First-principles data

Crystal; Space group; System; Method; Remark; Result
trigonal S2Se4TaZr2; No. 156; -; r2SCAN-L; doubtful: it includes the strain energy of another functional's geometry; formation energy -1.2 eV per atom
tetragonal CoNi2PtW2; No. 99; -; WC; -; "density of states within about 0.2 eV of the Fermi level 1.077 states/eV per atom; spin polarisation near the Fermi level -36.76 %; largest spin moment on one atom 1.351 μB"
SrMoTeO6; P312; on the lattice of SrMnTeO6; hybrid DFT (HSE06); -; calculated band gap 1.4 eV
tetragonal AgNiPt4; No. 123; moments aligned ferromagnetically; DFT (LDA); -; "density of states within about 0.4 eV of the Fermi level 1.293 states/eV per atom; spin polarisation near the Fermi level -12.45 %; largest spin moment on one atom 0.605 μB"
CaGe4O9; C2; -1% biaxial strain in the (010) plane; DFT (r2SCAN); -; mean electron effective mass 0.36 electron masses
tetragonal Cu2S4TiZn; No. 82; -; hybrid DFT (HSE06); -; volume 19 Å³ per atom
Hf3Cr2C2N3; I4mm; -; revTPSS; -; "density of states within about 0.2 eV of the Fermi level 0.298 states/eV per atom; spin polarisation near the Fermi level 37.15 %; largest spin moment on one atom 2.819 μB"
tetragonal CoFe4Ni15; No. 123; -; optPBE-vdW; -; "density of states within about 0.4 eV of the Fermi level 1.020 states/eV per atom; spin polarisation near the Fermi level -65.25 %; largest spin moment on one atom 2.804 μB"
rhombohedral MgSeTe3Zn3; No. 160; -; GW (G0W0 from r2SCAN); -; calculated band gap 2.7 eV
rhombohedral BiSSeSr; No. 160; -; mBEEF; -; volume 29 Å³ per atom
NiAs-type BaO; P63/mmc; -3% biaxial strain in the (10-10) plane; rigid-ion Morse (force field); -; "energy relative to the unstrained cell 12.16 meV/atom; mean in-plane stress, positive in tension -3.190 GPa"
tetragonal GeNi2SiZr; No. 107; -; PET-OMat-S (machine-learned potential); -; formation energy -0.7 eV per atom